Calculations on monoclinic Zr4Fe2Ni2Bi3Sb (space group C2) with HSE06 (remark: without LO-TO splitting) yield a highest phonon wavenumber at q = 0 (without LO–TO splitting) of 260 cm-1.
Calculations on NaI2 (space group C2/m) with r2SCAN yield a volume per atom of 39.5 Å³ per atom.